Calculations on the reaction Mo(EtCp)* → Mo(cyclo[C(CH2CH2)CHCHCHCH])* + H* on Mo(110) with rev-vdW-DF2 yield a C-H distance in the transition state (breaking bond) of 1.54 Å, a magnitude of the transition state's imaginary frequency (rigid slab) of 1032 cm-1, a net Bader charge on the adsorbate in the transition state of -1.51 e and a zero-point correction to the forward barrier of -0.17 eV.
With rev-vdW-DF2, we obtain for the reaction Ru(Me-amd)2(CO)2* → Ru(CH3NC(CH3)NCH2)(Me-amd)(CO)2* + H* on Ru(10-11) (Me-amd: N,N'-dimethylacetamidinate) a C-H distance in the transition state (breaking bond) of 1.51 Å, a magnitude of the transition state's imaginary frequency (rigid slab) of 948 cm-1, a net Bader charge on the adsorbate in the transition state of -1.51 e and a zero-point correction to the forward barrier of -0.11 eV.
With rev-vdW-DF2, we obtain for the reaction CH2CHC(O)CHCC* + O* → CHCHC(O)CHCC* + OH* on the Rh(211) surface a C-H distance in the transition state (breaking bond) of 1.49 Å, a H-O distance in the transition state (forming bond) of 1.20 Å, a magnitude of the transition state's imaginary frequency (rigid slab) of 1535 cm-1, a net Bader charge on the adsorbate in the transition state of -1.61 e and a zero-point correction to the forward barrier of -0.17 eV.
Calculations on CH$_3$C(CH)OH* → CH$_3$C(C)OH* + H* on Ir(111) with rev-vdW-DF2 yield a C-H distance in the transition state (breaking bond) of 1.39 Å, a magnitude of the transition state's imaginary frequency (rigid slab) of 473 cm-1 and a net Bader charge on the adsorbate in the transition state of -0.13 e.